DFT results

OH adsorbed on fluorinated bixbyite In2O3(111), with 10.1 F per nm², coverage 0.56 per nm², intact; r2SCAN+rVV10 (remark: one of several forms of this termination; a bond of the surface opens); shortest bond from adsorbate O to surface In 2.22 Å; closest H···F hydrogen-bonding contact, adsorbate O-H as donor 1.51 Å; maximum change in O–H bond length upon adsorption 0.054 Å